DFT (PBE) predicts that rhombohedral Ti7CN6 (R-3m, no. 166) (uniaxial strain ε = +1.2% along [0001]) has a density of states N(E) averaged over approximately EF ± 0.4 eV of 0.406 states/eV per atom, a strain energy Es of 1.726 meV per atom and a longitudinal stress in uniaxial tension (+) or compression (−) of 4.909 GPa.

PET-OMAD-S+D3(BJ) (machine-learned potential) predicts that YScSi2O7 (C2) (+2% biaxial strain in the (010) plane) has an average volume per atom of 12.1 Å^3/atom.

PBE+rVV10L gives a 2D form of VSe2 (remark: doubtful) a total magnetic moment per atom of 0.24 μ_B/atom.

PET-OMat-S (machine-learned potential) predicts that ScBP2 (P-3m1) (remark: doubtful: it includes the strain energy of another functional's geometry) has a formation energy of -0.41 eV/atom.